DFT results

crystal & symmetry & method & computed smallest valence-to-conduction band gap at the same k-point [eV] \\
\hline
FO$_4$Rb$_3$S & P$\bar{4}$3m & PBEsol & 4.715 \\